Q: What does DFT (r2SCAN) give for Ba3FeSb2O6 (space group P-3m1, #164) (remark: not the ground state; doubtful)?
A: The density of states within about 0.4 eV of the Fermi level is 0.299 states/eV per atom and the spin polarisation near the Fermi level is -33.17 %.

Q: What does DFT (r2SCAN) give for substitutional Fe on the Ni site in ScRhNiZn (space group F-43m, #216) (sublattice concentration 1/8)?
A: The density of states within about 0.4 eV of the Fermi level is 0.386 states/eV per atom.

Task: estimate the r2SCAN+D3(BJ) result for a neutral Se monovacancy (site 1 of 5) in TaPt2SSe5 (space group Cm, #8) (supercell of 36 atoms) (remark: doubtful: the average over energy may be far from the value at the Fermi level itself, and can even change the other way).
Answer: density of states within about 0.4 eV of the Fermi level 0.255 states/eV per atom

Task: estimate the DFT (r2SCAN) result for substitutional Sc on the Zr site in ZrRhGa (space group P-62m, #189) (11.1% Sc doping) (remark: doubtful: the cells may differ in a second way, such as a distortion that only some of them made, so their differences needn't come from the stated change).
Answer: density of states within about 0.4 eV of the Fermi level 0.531 states/eV per atom

Task: estimate the r2SCAN+D3(BJ) result for Ta13W3 (space group Amm2, #38).
Answer: density of states within about 0.4 eV of the Fermi level 1.080 states/eV per atom

Q: What does hybrid DFT (HSE06) give for Ca2Au4InAl3 (space group P-4m2, #115)?
A: The density of states within about 0.4 eV of the Fermi level is 0.342 states/eV per atom.

Q: What does HISS give for substitutional Cr on the Fe site in CaMnFeSi2 (space group I-4m2, #119) (sublattice concentration 1/5)?
A: The density of states within about 0.4 eV of the Fermi level is 0.357 states/eV per atom, the spin polarisation near the Fermi level is 1.98 %, the net spin moment of the cell is 31.43 μB and the largest spin moment on one atom is 3.811 μB.

Q: What does MS-B86bl give for a neutral Zn vacancy (8-fold site) in Hf5Zn3 (space group P4/mmm) (32-atom cell)?
A: The density of states within about 0.4 eV of the Fermi level is 0.667 states/eV per atom.

Task: estimate the DFT (r2SCAN) result for substitutional Te on the Se site (site 3 of 4) in Mo3ReS4Se4 (space group P3m1, #156) (sublattice concentration 1/12).
Answer: density of states within about 0.4 eV of the Fermi level 0.349 states/eV per atom

Task: estimate the WC result for ordered ZrIn0.5Al0.5 (space group P4/mmm, #123).
Answer: density of states within about 0.4 eV of the Fermi level 0.663 states/eV per atom

Task: estimate the hybrid DFT (HSE06) result for CeTe2 (space group P4/nmm, #129) (remark: doubtful: the run may have ended in a false, metastable or unconverged electronic or spin state).
Answer: density of states within about 0.4 eV of the Fermi level 0.875 states/eV per atom and spin polarisation near the Fermi level 87.28 %

Q: What does hybrid DFT (HSE06) give for substitutional B on the C site (site 6 of 7) in Hf2Ta3Nb2C7 (space group I4mm, #107) (14.3% B doping)?
A: The density of states within about 0.4 eV of the Fermi level is 0.246 states/eV per atom.

Task: estimate the hybrid DFT (HSE06) result for substitutional Ti on the Zr site (15-fold site) in MgZr3N (space group Cmcm, #63) (sublattice concentration 1/18).
Answer: density of states within about 0.4 eV of the Fermi level 0.451 states/eV per atom

Task: estimate the r2SCAN+D3(BJ)-ATM result for Sr2TiRuO6 (space group Fm-3m, #225).
Answer: density of states within about 0.4 eV of the Fermi level 0.204 states/eV per atom, spin polarisation near the Fermi level -96.73 % and largest spin moment on one atom 1.246 μB

Q: What does DFT-PBEsol give for In5GeSe2S2 (space group C2/m)?
A: The density of states within about 0.4 eV of the Fermi level is 0.266 states/eV per atom.

Q: What does LAK give for substitutional N on the C site in rock-salt NbC (space group Fm-3m, #225) (25% N doping)?
A: The density of states within about 0.4 eV of the Fermi level is 0.412 states/eV per atom.

Q: What does hybrid DFT (HSE06) give for a neutral Sb vacancy in Y5Sb3 (space group P63/mcm) (32-atom cell)?
A: The density of states within about 0.4 eV of the Fermi level is 0.694 states/eV per atom.

Q: What does HSE12 give for a neutral Mg-on-In antisite in Mg9In4 (space group I4/m) (39-atom cell)?
A: The density of states within about 0.4 eV of the Fermi level is 0.325 states/eV per atom.

Q: What does rVV10 give for substitutional Sb on the Te site (site 3 of 8) in HfZr2PtTe8 (space group P3m1, #156) (sublattice concentration 1/32)?
A: The density of states within about 0.4 eV of the Fermi level is 0.311 states/eV per atom.

Q: What does mTASK give for MnIr3 (space group P-6m2)?
A: The density of states within about 0.4 eV of the Fermi level is 0.885 states/eV per atom.

Q: What does hybrid DFT (HSE06) give for a neutral Mg-on-Cu antisite (site 1 of 4) in Mg3YCu8 (space group P1, #1) (supercell of 36 atoms)?
A: The density of states within about 0.4 eV of the Fermi level is 0.377 states/eV per atom.

Q: What does mBEEF give for substitutional Cr on the Mo site (site 1 of 2) in ZrV3Mo2N6 (space group P3m1, #156) (16.7% Cr doping)?
A: The density of states within about 0.4 eV of the Fermi level is 0.532 states/eV per atom.

Q: What does DFT (r2SCAN) give for a neutral S vacancy in NiPS (space group Pca21) (24-atom cell)?
A: The density of states within about 0.4 eV of the Fermi level is 0.528 states/eV per atom.

Q: What does r2SCAN+rVV10 give for a neutral Ag-on-Pd antisite (site 4 of 4) in Pt2Pd9Ag (space group P4/mmm, #123) (supercell of 24 atoms)?
A: The density of states within about 0.4 eV of the Fermi level is 1.347 states/eV per atom.